Computed values

formula  case  method  remark  average bond length of 2-fold coordinated O at the positive polar surface [Å]  average Bader charge of O_2c on the P+ surface [e]  average bond length of 3-fold coordinated O at the positive polar surface [Å]  average Bader charge of O_3c on the P+ surface [e]
slab model of the orthorhombic Pca21 Hf0.5Zr0.5O2 (011) surface (free-standing, 16 cation layers)  adsorbate-free, polar along c, Hf and Zr ordered in alternate layers  r2SCAN+rVV10  not checked against measurements; it may have no barrier to the lower form; only metastable  2.01  -1.29  2.14  -1.32